compound, case, method, remark, work function Φ of the uncoated substrate [eV]
clean RuO2(110), "ordered monolayer of the thiol C6H6S (R-SH → RS* + H*, R = phenyl, H* on a surface anion), 3.4 molecules per nm², 2 per cell", optB88-vdW on rev-vdW-DF2 geometries, not checked against measurements; r2SCAN+rVV10's magnetism here may be an artefact; noisy by about 0.05 eV, 5.75